Computed values

Within transition-state theory on ωB97M-V//r2SCAN+rVV10, the reaction O-Hf(OEt)3* + H2O → O-Hf(OH)(OEt)2* + EtOH (co-reactant's ligand exchange; following O-H* + Hf(OEt)4 → O-Hf(OEt)3* + EtOH; the grafted Hf is bonded to one O and one OH of the surface) on α-cristobalite SiO$_2$(101) surface with a single-silanol density of 4.9 nm⁻² (1.63 nm² cell) (remark: r2SCAN+rVV10 missed its lab check on barriers; the products lie above the transition state) is found to have a base-10 logarithm of the per-site rate (s⁻¹, per free site) of barrier crossing from the gas at 1 Torr and 300 °C of 4.7, a base-10 logarithm of the per-site rate (s⁻¹, per free site) of barrier crossing from the gas at 1 Torr and 400 °C of 4.2, a log10[k(100 °C)/s⁻¹], starting from the adsorbed state of 7.1, a log10[k(200 °C)/s⁻¹], starting from the adsorbed state of 8.2, a log10[k(300 °C)/s⁻¹], starting from the adsorbed state of 9.0 and a log10[k(400 °C)/s⁻¹], starting from the adsorbed state of 9.5.